First-principles data

Calculations on ScGaAlP3 (C222) with r²SCAN+rVV10 (remark: doubtful: it includes the strain energy of another functional's geometry) yield a ΔE$_{mix}$ vs. C222 Ga$_2$AlP$_3$ and C222 Sc$_2$AlP$_3$ of 46.42 meV/atom.